Computed values

| Compound | Space group | Case | Method | Relative weight of the Wigner coherence term in κ_lat at 300 K (BTE with an ML interatomic potential) [%] | Proportion of heat-carrying phonon scattering due to 4-phonon interactions at 300 K (Peierls-Boltzmann equation, machine-learning force field) [%] | Mean free path above which phonons carry half of the heat at 300 K (Boltzmann transport, machine-learned potential) [nm] |
|---|---|---|---|---|---|---|
| AcSbO4 | C2/c | temperature: 300 | Boltzmann equation in PET-MAD, on a structure that the potential relaxed and DFT didn't | 5 | 6 | 34.9 |
| Rb2Pt3S4 | Fmmm | temperature: 300 | Boltzmann equation in PET-MAD, on a structure that the potential relaxed and DFT didn't | 5 | 14 | 10.6 |
| Ba4GeTe2 | I-42d | temperature: 300 | Boltzmann equation in PET-MAD, on a structure that the potential relaxed and DFT didn't | 19 | 11 | 11.7 |
| Li2BeSiO4 | Pmn21 | temperature: 300 | Boltzmann equation in PET-MAD, on a structure that the potential relaxed and DFT didn't | 1 | 3 | 64.9 |
| BaCa3Bi2Te | P212121 | temperature: 300 | Boltzmann equation in PET-MAD, on a structure that the potential relaxed and DFT didn't | 27 | 10 | 11.4 |
| baddeleyite-type LuOF | - | temperature: 300 | Boltzmann equation in PET-MAD, on a structure that the potential relaxed and DFT didn't | 4 | 5 | 24.7 |
| 3R-AgCoO2 | - | temperature: 300 | Boltzmann equation in PET-MAD, on a structure that the potential relaxed and DFT didn't | 0.0 | 9 | 83.2 |
| SrBr2 | Fm-3m | temperature: 300 | Boltzmann equation in PET-MAD, on a structure that the potential relaxed and DFT didn't | 11 | 11 | 8.0 |
| CsInMo2O8 | R-3 | temperature: 300 | Boltzmann equation in PET-MAD, on a structure that the potential relaxed and DFT didn't | 24 | 20 | 5.4 |
| AgIn2S3Cl | Imm2 | temperature: 300 | Boltzmann equation in PET-MAD, on a structure that the potential relaxed and DFT didn't | 35 | 19 | 8.1 |
| TlLa5Te8 | I-4 | temperature: 300 | Boltzmann equation in PET-MAD, on a structure that the potential relaxed and DFT didn't | 18 | 10 | 12.4 |
| La2NBrCl2 | C2/m | temperature: 300 | Boltzmann equation in PET-MAD, on a structure that the potential relaxed and DFT didn't | 22 | 12 | 2.5 |